Within GGA-PBE, Ga₂Th in #129 is found to have a mass per unit volume of 9.04 g/cm^3, an energy above the convex hull of competing phases of 205 meV/atom, an E_coh of 4.28 eV atom⁻¹ and a density of states at the Fermi energy of 0.48 per eV per atom.